Calculated properties

formula; symmetry; case; functional; remark; highest phonon wavenumber at q = 0 (without LO–TO splitting) [cm^-1]
Cd5S3Te2; I-4m2; -2.25% uniaxial strain along [001]; DFT (PBEsol); without LO-TO splitting; 271
rhombohedral NTi3; R-3c; -; GFN1-xTB (tight binding); without LO-TO splitting; 335
tetragonal As4HgSn2Zn; I-4; -; PET-OMAD-S (machine-learned potential); without LO-TO splitting; 228
Hf4ZnGaO2; P-6m2; -; DFT (PBEsol); without LO-TO splitting; 422
monoclinic SSeSi; C2/m; pressure: 3 GPa; HSE06+D3; without LO-TO splitting; 600
monoclinic As2BRb3; C2/c; applied [001]–[010] shear of +5.4%; DFT (r2SCAN); without LO-TO splitting; 992
cubic Ag3HfKSe4; P-43m; -; PBEsol+SOC; without LO-TO splitting; 256
monoclinic Ge3Si4Sn; Cm; -; DFT (PBEsol); without LO-TO splitting; 489
trigonal S2Se4Zr3; P-3m1; biaxial ε∥ = -2%, (0001) plane; r2SCAN+D3(BJ); without LO-TO splitting; 345
Heusler Co2MnSi; -; biaxial ε∥ = +1.5%, (110) plane; DFT (PBEsol); without LO-TO splitting; 333
rhombohedral IrMo3Zr2; R-3m; applied [11-20]–[1-100] shear of +4.5%; PET-MAD-S 1.6 (machine-learned potential); without LO-TO splitting; 296
alpha-Bi2O5Se; -; biaxial ε∥ = -0.8%, (100) plane; r2SCAN+D3(BJ); without LO-TO splitting; 821
cubic RuTi3; Fm-3m; -; DFT (PBEsol); without LO-TO splitting; 235
Ca6ZrSe8; Fm-3m; at 2 GPa; DFT (r2SCAN); without LO-TO splitting; 274
monoclinic B4LuY3; Cm; biaxial ε∥ = +0.8%, (001) plane; DFT (PBEsol); without LO-TO splitting; 938
monoclinic Al3As4Ga2InSb2; Cm; uniaxial strain ε = -1.5% along [100]; PET-OMAD-S (machine-learned potential); without LO-TO splitting; 350
cubic Be4OTe3; P-43m; -; MACE-MPA-0 (machine-learned potential); without LO-TO splitting; 541
rhombohedral F2La2OSe; R-3m; -; DFT (PBEsol); without LO-TO splitting; 500
β-Ga2Se3; -; -; DFT (r2SCAN); without LO-TO splitting; 284
rhombohedral CaF6Re; R-3; -; SevenNet-0+D3(BJ) (machine-learned potential); without LO-TO splitting; 623
MgZn4Se5; I-4m2; -; r2SCAN+D4; without LO-TO splitting; 343
tetragonal Mg4O7Zn3; I4/mmm; biaxial ε∥ = -1.5%, (001) plane; DFT (PBEsol); without LO-TO splitting; 623
trigonal Cd4SeTe5Zn2; P3m1; +3% (0001) biaxial strain, out-of-plane dimension fixed; DFT (r2SCAN); without LO-TO splitting; 207
tetragonal CaCl2I2Rb2; I4/mmm; pressure: 1.5 GPa; DFT (r2SCAN); without LO-TO splitting; 319
monoclinic Cd2PbSe4Zn; Pm; +2.4% (001) biaxial strain, out-of-plane dimension fixed; SevenNet-0 (machine-learned potential); without LO-TO splitting; 165
monoclinic Br6InK2Tl3; C2; +1.5% (001) biaxial strain, out-of-plane dimension fixed; DFT (r2SCAN); without LO-TO splitting; 118
Ta2V3; Fmmm; -; DFT (PBEsol); without LO-TO splitting; 248
cubic AgNi; Pm-3m; -; hybrid DFT (HSE06); without LO-TO splitting; 217
rhombohedral PbSSeSn; R-3m; -; PET-MAD-S 1.6 (machine-learned potential); without LO-TO splitting; 219
TlGa3Al2As6; P3m1; -; DFT (PBEsol); without LO-TO splitting; 362
triclinic Au2BaO3SeSi; P1; -; DFT (r2SCAN); without LO-TO splitting; 900
monoclinic FScSe; C2/m; -; MACE-MPA-0+D3(BJ) (machine-learned potential); without LO-TO splitting; 356